Calculated properties

With DFT (PBEsol), we obtain for ordered W0.5Mo0.5Si in P4mm an average volume per atom of 13.8 Å³/atom.
Calculations on SrRuSi3 in I4mm with r2SCAN meta-GGA yield an average volume per atom of 18.2 Å³/atom.
Calculations on MnCo2Ge in I4/mmm with DFT (PBEsol) yield an average volume per atom of 11.3 Å³/atom.
With DFT (PBEsol), we obtain for Fe3RhPd2 in Cmmm an average volume per atom of 13.1 Å³/atom.
With EAM (force field), we obtain for Ta4Mo5 in Fmmm an average volume per atom of 16.6 Å³/atom.
Calculations on LaHCl2 in R3m with HSE06+D3 yield an average volume per atom of 23.1 Å³/atom.
Calculations on CuAsF5 in C2/c with SevenNet-0+D3(BJ) (machine-learned potential) (remark: not the ground state) yield an average volume per atom of 13.6 Å³/atom.
Calculations on Hf2ZrTiIr8Zn4 in Imm2 with DFT (PBEsol) yield an average volume per atom of 14.9 Å³/atom.
With HSE06 hybrid DFT, we obtain for Ga2AlPAs2 in Imm2 an average volume per atom of 22.0 Å³/atom.
With HSE06 hybrid DFT, we obtain for Ca6HfSe2S6 in Fm-3m an average volume per atom of 25.1 Å³/atom.
With PET-MAD-S 1.6 (machine-learned potential), we obtain for Sc5SiSe2S2 in C2/m an average volume per atom of 19.4 Å³/atom.
With r2SCAN meta-GGA, we obtain for Ba2RuAlO6 in Fm-3m (remark: not the ground state) an average volume per atom of 12.3 Å³/atom.
With r2SCAN meta-GGA, we obtain for IrIn2 in Fm-3m an average volume per atom of 21.4 Å³/atom.
With HSE06 hybrid DFT, we obtain for CeYRh2P2 in Pc an average volume per atom of 18.4 Å³/atom.
With r2SCAN meta-GGA, we obtain for Pt3Au in P4/mmm an average volume per atom of 15.9 Å³/atom.
Calculations on AgSeSTaO7 in Ama2 with HSE06+D3 yield an average volume per atom of 14.3 Å³/atom.